{"compound": "SiH2CH3/Si-terminated TaSi2(10-12) with an Ta precoverage of 17.7 nm⁻²", "system": "simulation cell of 1.53 nm² in the surface plane", "method": "rev-vdW-DF2", "remark": "an adsorbed state may be short-lived; the layer has a lower arrangement that the search missed", "closest Si(ads)–Ta(surf) contact [Å]": 2.60, "closest H(ads)–Ta(surf) contact [Å]": 1.98, "C-H bond length of the adsorbed species [Å]": 1.10, "C-Si bond length of the adsorbed species [Å]": 1.89, "max. Si-H bond length (adsorbate) [Å]": 1.86}